{"formula": "CoIr", "sg": "P-6m2", "case": "3/3 SL", "xc": "DFT-PBEsol", "orientationally averaged ρλ figure of merit [10⁻¹⁶ Ω m²]": 6.333, "ab-plane ρ × λ [10⁻¹⁶ Ω m²]": 5.747, "ρλ product along [001] [10⁻¹⁶ Ω m²]": 7.957}